We ran r2SCAN+rVV10 on SrPtBr₆ (space group #166) and found that its net magnetic moment μ is 0.0 μB per atom.
When BaMn₂BiSb (space group #63) is calculated with r2SCAN, the net magnetic moment μ is 0.0 μB per atom.
We ran r2SCAN on La₂C₂H (space group #15) and found that its net magnetic moment μ is 0.0 μB per atom.
When ThH₂Br₂ (space group #166) is calculated with optB86b-vdW, the net magnetic moment μ is 0.0 μB per atom.
We ran r2SCAN+rVV10 on Rb₂PdI₆ (space group #139) and found that its net magnetic moment μ is 0.0 μB per atom.
When CsZnInTe3 (space group Amm2) is calculated with r2SCAN, the net magnetic moment μ is 0.0 μB per atom.
We ran r2SCAN on defect chalcopyrite ZnAl₂Se₄ and found that its net magnetic moment μ is 0.0 μB per atom.
When Pb₂Ru(CN)₆ (space group #147) is calculated with r2SCAN+rVV10, the net magnetic moment μ is 0.0 μB per atom.
When CaCuGe (space group #194) is calculated with r2SCAN, the net magnetic moment μ is 0.1 μB per atom.
When CaPtGa (space group #62) is calculated with r2SCAN, the net magnetic moment μ is 0.0 μB per atom.
When Zn5SbTe3Br (space group P1) is calculated with r2SCAN, the net magnetic moment μ is 0.0 μB per atom.
When Ni3Al4 (space group P4/mmm) is calculated with r2SCAN, the net magnetic moment μ is 0.0 μB per atom.
When Rb₃OBr (space group #221) is calculated with r2SCAN+rVV10, the net magnetic moment μ is 0.0 μB per atom.
We ran r2SCAN+rVV10 on ordered CsSb₀.₅P₀.₅ (space group #19) and found that its net magnetic moment μ is 0.0 μB per atom.
When LiScNi2Sb2 (space group P-4m2) is calculated with r2SCAN+rVV10, the net magnetic moment μ is 0.0 μB per atom.
We ran r2SCAN on MnSi (space group #123) and found that its net magnetic moment μ is 0.0 μB per atom. In experiments on MnSi (P213), the saturation moment per atom is 0.2 μB (below Curie temperature).
We ran PBEsol on Ca₃YS₄ (space group #139) and found that its net magnetic moment μ is 0.0 μB per atom.
We ran PBE on Y₅Ge₃ (space group #193) and found that its net magnetic moment μ is 0.0 μB per atom.
When CaNb₂O₄ (space group #57) is calculated with r2SCAN, the net magnetic moment μ is 0.0 μB per atom.
When Na5PrW4O16 (space group I41/a) is calculated with r2SCAN (remark: 4f moments left out), the net magnetic moment μ is 0.0 μB per atom.
When KLaMo₂O₆ (space group #225) is calculated with r2SCAN, the net magnetic moment μ is 0.0 μB per atom.
When ScNi₄In (space group #216) is calculated with r2SCAN+rVV10, the net magnetic moment μ is 0.0 μB per atom.
We ran r2SCAN on K₄ZnAs₂ (space group #166) and found that its net magnetic moment μ is 0.0 μB per atom.
When MnFe3N (space group Pm-3m) is calculated with r2SCAN, the net magnetic moment μ is 2.3 μB per atom.